Calculated properties

formula, space group, case, method, remark, result
α-Ga2O3, R-3c, "Mg on Ga's site, charge +1", PBEsol (partly with r2SCAN force constants) + T-matrix, not checked against measurements; the defect's scattering is probably a little low; a charged defect's resonance can depend on the cell's size, "lowest resonance frequency of phonon scattering from scattering phase shifts, sharp and broad resonances alike 7.1 THz"
bare Ir(111), -, "surface Ir atom (bonded to 9 Ir, and to Hf of the adsorbate; level with the adsorbate-free surface's top heavy atom; one of 2 alike) beside intact adsorbed Hf(NEtMe)4, coverage 0.63 per nm²", r2SCAN on r2SCAN+rVV10 geometries, -, "ground-state q_Bader(Ir) -0.30 e; QTAIM charge of Ir in the presence of the core hole, including the hole's charge -0.42 e"
diamond-cubic Ge, Fd-3m, "interstitial Fe, at the measured lattice, charge +1, spin 3/2, about C3v symmetry, nucleus: Ge with 4 Ge at 2.43 to 2.44 Å, 4.99 Å from the atom with the most spin", HSE06, -, Voronoi spin population of the atom 0.013 electrons; s-orbital spin population in the atom's PAW sphere 0.002 electrons; p-projected spin magnetization within the atom's PAW sphere 0.009 electrons
rhombohedral perovskite lanthanum aluminum oxide, -, "Sb dopant on an Al site, μ_tot(q = +1) = 1 μB, μ_tot(q = 0) = 0 μB", r2SCAN, "one charge is never the lowest (negative U); from an extrapolated curve; such barriers missed their lab check, and real ones can be far lower", "non-radiative electron-capture barrier by Marcus theory, starting from charge state +1 0.02 eV; hole capture barrier from Marcus theory (initial charge state 0) 0.36 eV"
C2H4 on the Si0.5Ge0.5(100) surface bearing OH on Si and H on Ge of every dimer in the alternate-side configuration, -, "coverage 0.82 per nm², reacted: 1 of its C on 1 Si, 1 of its C on 1 Ge, inserted into a surface bond, and in the surface 1 Ge-Si bond opened", HSE06-D3//r2SCAN+rVV10, not checked against measurements; one random arrangement of the alloy; other products may be lower, "adsorption energy with surface reaction, referenced to the gas-phase molecule (exothermic negative) -1.37 eV"
"aqueous conversion of [VOF(OH)2(H2O)]⁻ (distorted trigonal bipyramidal, doublet) to [VOF(OH)2]⁻ (tetrahedral, doublet)", -, balanced with H2O(l), r2SCAN-D4/SMD//B3LYP-D4 with no outer waters, not checked against measurements, standard Gibbs energy change at 25 °C 18.0 kJ/mol
m-zirconium oxide, -, "Si-vacancy pair (Si_Zr–V_O), net charge 0, oxygen site of coordination number 3, defect symmetry C1", RPBE at r2SCAN's lattice, -, average distance between the defect Si atom and 2 neighboring O atoms 1.734 angstrom
reaction of GaF3 with H2O2 to form Ga(OOH)F2 and HF in the gas phase, -, -, collision-limit rate theory on r2SCAN-D4//ωB97X-D3(BJ), "the same calculation in ωB97M-V missed its lab check on rates; no saddle was found, and the real rate may be far lower", "log10 rate constant (upper bound, cm3 molecule-1 s-1, 100 °C, high-P limit) -12.6; log10 rate constant (upper bound, cm3 molecule-1 s-1, 200 °C, high-P limit) -11.9; log10 rate constant (upper bound, cm3 molecule-1 s-1, 300 °C, high-P limit) -11.5; log10 rate constant (upper bound, cm3 molecule-1 s-1, 400 °C, high-P limit) -11.1"
MeOH adsorbed on β-Si3N4(10-10) with 4.5 NH2 and 4.5 NH per nm², -, "not dissociated, surface concentration 0.76E14 cm-2", rev-vdW-DF2//r2SCAN+rVV10, not checked against measurements, ΔE_ads (negative means binding) -0.65 eV
reaction SiI* + H* → HI* + Si* on Si-terminated TaSi2(10-12) precovered with 7.9 Si per nm², -, surface cell area 1.53 nm², rev-vdW-DF2, this method missed its lab check on clean surfaces' barriers, "E_a of the reverse step, with the products adsorbed apart as the reference 0.05 eV"
bixbyite indium sesquioxide, -, "Y dopant on an In site, on In bonded to 6 O at 2.19 Å on average, magnetization 1 μB per cell at charge +1 and 0 μB per cell at charge 0", HISS, -, offset ΔQ of the potential energy curve minima for charge states +1 and 0 3.44 amu^½ Å; maximum atomic displacement between charge states +1 and 0 0.29 angstrom
bare Rh(111) substrate, -, "ordered monolayer of the carboxylic acid C3H6O2 (R-COOH → RCOO* + ½ H2, R = ethyl), 4.02 molecules per square nanometre, with 1 in the computational cell", BEEF-vdW on rev-vdW-DF2 geometries, this kind of calculation missed its lab check; such changes were mostly too negative, Φ_coated − Φ_uncoated -1.37 eV
bare (110) surface of rutile GeO2, -, "recoil ejection of Ge from the surface, 1.07 nm² slab at 0 K, Ge launched along the outward normal from 1.48 Å below the top atom, 5 bonds to substrate O", r2SCAN+rVV10 on r2SCAN geometries, not checked against measurements, vertical dissociation energy for removing a neutral germanium atom at fixed geometry 15.36 eV
HfZrO4, Pc, "Au on Hf's site, net spin 1 μB at charge 0 and 0 μB at charge -1", HISS, -, offset ΔQ of the potential energy curve minima for charge states 0 and -1 3.08 amu^½ Å; maximum atomic displacement between charge states 0 and -1 0.40 angstrom
a Si dangling bond (backed by three Si) near the interface of SiO2 on Si(001) (model 3), -, "0.8 Å into the Si from interface 2, total charge 0, reaction: Si• + HF → Si-F + H", r2SCAN, "one path at one site in one model; the released atom ends up bonded, not free; the products have a lower arrangement; not checked against measurements", formation energy of the final state from the neutral dangling bond and gas-phase HF -0.50 eV
gas-phase dissociative electron attachment e⁻ + AsMe2(NEtMe) → AsMe2⁻ + NEtMe, -, -, CCSD(T)//ωB97X-D3(BJ), not checked against measurements, thermochemical threshold E_th(0 K) 1.77 eV